According to PBEsol+D3(BJ), KGaPbS4 (space group I-4) has a bulk modulus of 19 GPa.
At the MACE-MPA-0 (machine-learned potential) level, Zn2SnSe4 (space group I-4) shows a bulk modulus of 34 GPa.
According to SevenNet-0 (machine-learned potential), GaScO3 (space group Cmcm) has a bulk modulus of 195 GPa.
At the r2SCAN level, Ru2PtNiN (space group P4/mmm) (P = 10 GPa) shows a bulk modulus of 331 GPa.